1. gaseous RuF(OH)⁻, anion of: fluoro(hydroxo)ruthenium: ωB97M-V//ωB97X-D3(BJ) spin multiplicity of the ground state 4
2. gas-phase reaction W(CO)5(NCMe) → W(CO)4(NCMe) + CO, NCMe: acetonitrile: a collision-limit estimate on PBE0-D3(BJ) (remark: not checked against measurements) maximum possible log10 k∞ at 200 °C, k∞ in s⁻¹ -1.2, maximum possible log10 k∞ at 300 °C, k∞ in s⁻¹ 2.4, maximum possible log10 k∞ at 400 °C, k∞ in s⁻¹ 4.9
3. perovskite SrHfO3 with 1 Al for Hf and 1 Ta for Hf in 8 formula units, lowest arrangement found, stress-free, space group P-1, pseudocubic axes a ≤ b ≤ c, single domain at 0 K and fixed strain: DFT-PBEsol (remark: not checked against measurements) c-axis relative permittivity between −1 and +1 MV/cm 40.7, induced polarisation along the c axis at 1 MV/cm 3.52 μC/cm2, stored energy density ∫E dP from 0 to 1 MV/cm along c 1.76 J/cm³
4. Eu-doped tetragonal (P42/nmc) Hf0.5Zr0.5O2 with Eu on 6.25% of cation sites and compensating vacancies on 1.56% of O sites, fully relaxed, single Hf15Zr15Eu2O63 SQS: DFT-r2SCAN (remark: not checked against measurements; the tetragonal cell is distorted, and is tetragonal only on average) pseudocubic lattice parameter, shortest axis 5.115 Å, pseudocubic lattice parameter bpc, with apc ≤ bpc ≤ cpc 5.117 Å, longest cell edge in the pseudocubic setting 5.203 Å
5. the aqueous reaction H2O + SiH(OH)(GeH3)2 → Si(OH)2(GeH3)2 + H2, undissociated molecules at 1 mol/L in pure water, no explicit solvent: DLPNO-CCSD(T)/CBS//B3LYP-D4 plus ωB97M-V/SMD solvation (remark: checked against only a few measurements) ΔG_rxn at 25 °C -73.7 kJ/mol
6. bare TiN(100), MoO2Cl2 adsorbed on a full inhibitor layer of butylamine (bound by BuNH2 → C4H10N* + ½ H2; 5.6 per nm²), 1.78 nm² cell: r2SCAN+rVV10 (remark: not checked against measurements; it binds more strongly between the inhibitors) molecular ΔE_ads (negative for binding) -0.65 eV
7. the gas-phase reaction WCl5 + B(OH)(OSiH3)2 → W(OB(OSiH3)2)Cl4 + HCl, second reactant: a molecular model of boron's hydroxyl; surface modeled: silica: ωB97M-V//ωB97X-D3(BJ) (remark: not checked against measurements; strong spin-orbit coupling is left out) activation enthalpy at 298 K relative to the separated reactants on the doublet surface 9.5 kJ/mol
8. hydroxylated monoclinic HfO2(-111), with 2.3 terminal OH and 2.3 bridging OH per nm², Ti atom (in C9H21O3Ti; bonded to 3 O, and to 2 O of the surface) of the adsorbed product of the step O-H* + Ti(OiPr)4 → O-Ti(OiPr)3* + iPrOH, coverage 0.76 per nm²: PBEsol ΔSCF on r2SCAN+rVV10 geometries (remark: not checked against measurements; the product may have lower forms; less sure for a transition metal in a compound) core-level Ti 2p3/2 binding-energy shift (relative to Ti bonded to 4 O in gaseous Ti(OiPr)4) 0.11 eV
9. stepped Si(001)-(2×1) with rebonded SB steps, H-terminated except at the reaction site, reaction Si3H8(g) → Si2H5* + SiH3* (dissociative adsorption) at the two atoms of the upper terrace's last dimer (bare Si and bare Si), surface cell area 4.73 nm²: HSE06-D3(BJ)//r2SCAN+rVV10 with a ωB97M-V cluster correction (remark: not checked against measurements) product energy referenced to the separated reactants -2.81 eV
10. niobium atom replacing molybdenum next to a missing sulfur atom in a free-standing 2H-MoS2 monolayer: r2SCAN+rVV10 (remark: a lower bound, as the guest's own compounds aren't counted; not checked against measurements) formation energy at q = 0 under molybdenum-rich conditions with body-centered cubic niobium as the Nb source 1.00 eV, formation energy at q = 0 under sulfur-rich conditions with body-centered cubic niobium as the Nb source -0.39 eV
11. Si2Cl6 adsorbed on the Si-terminated CoSi2(111) surface: r2SCAN+rVV10//rev-vdW-DF2 (remark: the same calculation in rev-vdW-DF2 missed its lab check on binding energies) harmonic Gibbs free energy of adsorption at 10 Pa and 200 °C 0.81 eV, harmonic Gibbs free energy of adsorption at 10 Pa and 300 °C 1.07 eV, harmonic Gibbs free energy of adsorption at 10 Pa and 400 °C 1.32 eV
12. non-crystalline In–Ga–Zn oxide with [In]:[Ga]:[Zn] = 2:1:2, In atom (neighbours O at 2.17, 2.23, 2.23, 2.26, 2.27, 2.28 and 2.42 Å; nearest metal Ga at 3.07 Å; 4.16 Å from the defect) at an O vacancy (charge +1; the missing O was bonded to 1 In, 1 Ga and 1 Zn; nearest metals Zn at 1.8 Å, In at 1.9 Å, Ga at 2.4 Å, Zn at 3.0 Å and In at 3.3 Å): LAK on r2SCAN geometries (remark: a learned potential made the glass; this form is never the stable one in HSE06) Ns↑ − Ns↓ in the atom's PAW sphere 0.002 electrons, np↑ − np↓ within the atomic PAW sphere 0.001 electrons, d-orbital spin population in the atom's PAW sphere 0.000 electrons
13. monoclinic (P21/c) HfO2 with Al on 12.5% of the cation sites, Ce on 6.25% of the cation sites and compensating vacancies on 3.12% of the O sites, stress-free, one quasi-random Hf26Al4Ce2O62 cell: DFT-r2SCAN orientationally averaged static dielectric constant, clamped cell 18.6, lowest eigenvalue of the clamped static dielectric tensor 16.1, middle eigenvalue of the static dielectric tensor at fixed strain 18.8, largest eigenvalue of the static dielectric tensor at fixed strain 20.9
14. CoSi (cobalt monosilicide) (P213), free-standing (100) slab, 1.75 nm thick,, 32 atomic layers thick, both Co/Si surface layers 0.87 Å above the subsurface Co/Si layer as cut: PBEsol on rescaled r2SCAN geometries (remark: this method missed its lab check on elements' work functions) Φ 4.61 eV
15. non-crystalline In–Ga–Zn oxide with [In]:[Ga]:[Zn] = 2:1:3, Ga atom (with a share of the trapped electrons; neighbours O at 1.86, 1.90 and 1.98 Å; nearest metal In at 2.62 Å; 3.84 Å from the defect) at interstitial H (charge -1; as a hydroxyl; nearest metals Zn at 2.4 Å, Zn at 2.5 Å, In at 2.6 Å, In at 2.6 Å and In at 2.7 Å): LAK ΔSCF on r2SCAN geometries (remark: not checked against measurements; a learned potential made the glass; metals trap two of the electrons, and in HSE06 such forms are almost never as stable as charge +1; includes a lasting rearrangement of the glass; without the cell's charged background, about 0.2 eV higher per unit of positive charge) core-electron binding energy shift ΔCEBE of Ga 2p from the Ga mean in the defect-free film -0.30 eV
16. gas-phase ZnF(NH2) fragmentation yielding ZnF and NH2: r2SCAN-D4//ωB97X-D3(BJ) (remark: not checked against measurements) dissociation energy at 0 K 3.35 eV
17. glassy CaMgSi2O6, reaction Mg-O + H2O → Mg-OH + H-O of one molecule with one Mg-O bond, mean of representative bonds, n = 3: PBE0-D3(BJ) on r2SCAN+rVV10 geometries (remark: the same calculation in r2SCAN+rVV10 missed its lab check on reaction energies; a learned potential made the glass; the search is unsure in glasses with a metal; at some sites the attacked bond doesn't fully break) E(product) − E(empty glass) − E(free molecule) 0.58 eV
18. H-passivated Si0.5Ge0.5(100)-2×1 surface with one H atom per dimer atom, band of the Si-H stretch of SiH bonded to two Ge and Si (one mode per cell) at the reacting site before the step Si-H* + MoO2Cl2 → Si-MoO2Cl* + HCl, 1.2 nm² supercell: DFT-PBEsol (remark: not checked against measurements; one random arrangement of the alloy) surface-normal component of the infrared intensity per cell 15 km/mol
19. gaseous SiBr(NMe2)3⁻, doublet, anion of: bromotris(dimethylamino)silane: ωB97X-D3(BJ) (remark: the ion is at best metastable) zero-point energy correction 6.769 eV
20. gas-phase dissociative electron attachment e⁻ + AlMe2(NMe3) → AlMe2⁻ + NMe3: ωB97M-V//ωB97X-D3(BJ) (remark: not checked against measurements) thermochemical threshold Eth(0 K) 0.03 eV
21. uncovered Cu(111) substrate, one impact of a neutral 25 eV H atom, normal incidence, impact parameters 0.71 and 1.90 Å to two top-layer Cu atoms, slab at 0 K, depth measured from the topmost host atom, positive inward: r2SCAN molecular dynamics (remark: one trajectory, not a mean; leaves out the loss to the electrons, which may be larger) distance from the projectile to the nearest atom at 26.6 fs 2.48 Å
22. gaseous NiCl2(OMe2): ωB97M-V//PBE0-D3(BJ) ground-state spin multiplicity 3
23. gas-phase reaction GeH3Br → GeH2Br + H: a collision-limit estimate on r2SCAN-D4//PBE0-D3(BJ) (remark: not checked against measurements) maximum possible log10 k∞ at 200 °C, k∞ in s⁻¹ -19.3, maximum possible log10 k∞ at 300 °C, k∞ in s⁻¹ -12.9, maximum possible log10 k∞ at 400 °C, k∞ in s⁻¹ -8.4
24. non-crystalline In–Ga–Zn oxide with [In]:[Ga]:[Zn] = 2:2:1, Ga atom (bonded to 4 O at 1.84 to 1.90 Å), no defects, quench #3: LAK on r2SCAN geometries (remark: such values missed their lab check; a learned potential made the glass; the sign means little, as η is near 1) nuclear quadrupole coupling constant C_Q of ⁷¹Ga 13.0 MHz
25. CH2C(O)CHC(CH)O on CO-precovered Rh(111) (6.0 CO/nm²), 1.01 nm² surface supercell: optB88-vdW//rev-vdW-DF2 (remark: the same calculation in rev-vdW-DF2 missed its lab check on clean surfaces) ΔE_form with CH4, H2O and H2 gases as the energy reference 5.76 eV, adsorption energy relative to that on the clean surface (positive = destabilized) 0.29 eV
26. substitutional N at the O site in a-InGaZnO with In:Ga:Zn = 3:2:1, at an O site originally bonded to Ga at 1.88 Å, Zn at 2.15 Å, In at 2.17 Å, Ga at 2.25 Å: DD-PBE0 (remark: a learned potential made the glass; not checked against measurements, and a related check on crystals missed; one site in one model) ΔE for filling V_O with ½N2 (q = 0 → -1, EF = E_CBM, negative if favorable) -0.03 eV, ΔE for filling V_O with ½N2 (q = +2 → -1, EF = E_CBM, negative if favorable) -1.17 eV
27. the aqueous cleavage of the In-O bond of In(OH)2(H2O)-OSn(OH)3 (a cluster model of an oxide of In, Ga, Zn or Sn, such as IGZO or ITO) by HF2⁻, 3 further explicit waters, etchant at 1 mol/L, a path on which the metal first binds the new group: r2SCAN-D4/SMD//B3LYP-D4 (remark: this method missed its lab check; rough, as its top isn't a saddle; the metal has fewer neighbors than in many solids, so may react far more easily than its film; the metal may hold too few waters; ωB97M-V's barriers on metals are below measured ones; forms with a further bridge, which can be much lower, were left out) Gibbs energy of activation at 25 °C taken as the largest increase from the reactants or any preceding minimum 30.1 kJ/mol, log10(k_Eyring/s⁻¹) per bond at 25 °C with 1 mol/L etchant 7.5
28. HfN (hafnium nitride) (Fm-3m), F bound to the N vacancy, nearest neighbors of F: 6 Hf: PBEsol on rescaled r2SCAN geometries (remark: not checked against measurements) ZPE-uncorrected E_bind(F_i–vacancy) with attraction taken as positive 2.64 eV, trapping energy of interstitial fluorine at the vacancy (positive if trapping is favourable, including r2SCAN zero-point energy) 2.72 eV
29. non-crystalline In–Ga–Zn oxide with [In]:[Ga]:[Zn] = 2:1:1, O atom (bonded to 3 In and 1 Zn; to 2 In and 1 Zn without the defect; 2.61 Å from the defect) at interstitial H (charge -1; as H on metal; nearest metals In at 1.8 Å, Zn at 1.9 Å, Zn at 1.9 Å, Zn at 2.3 Å and Ga at 3.2 Å): DFT-r2SCAN (remark: not checked against measurements; a learned potential made the glass; usually not the lowest form at this charge; without the cell's charged background, about 0.2 eV higher per unit of positive charge; with the core hole its sign may differ) ΔEB(O 1s, initial state) with respect to the pristine-film O average -0.09 eV, ΔEB(O 1s, initial state) with respect to the same site in the defect-free cell -0.22 eV
30. gas-phase reaction SiFI3 → SiFI2 + I: r2SCAN-D4//PBE0-D3(BJ) enthalpy of reaction at 298 K 273.1 kJ/mol
31. adlayer of IrCp on Ir(211), 1.82 nm² surface supercell: r2SCAN+rVV10//rev-vdW-DF2 (remark: not checked against measurements) ΔEf per adsorbate at 4.4 nm^-2 vs. Ir(s), CH4(g), H2(g), mean 5.53 eV
32. reduced-density amorphous InGaZnO4 (ρ = 4.75 g cm⁻³), O atom (bonded to 3 In at 2.01 to 2.11 Å), no defects, quench #6: DFT-r2SCAN (remark: such values missed their lab check; a learned potential made the glass) ¹⁷O NMR quadrupolar coupling parameter C_Q 4.96 MHz, asymmetry parameter of the nuclear quadrupole interaction 0.41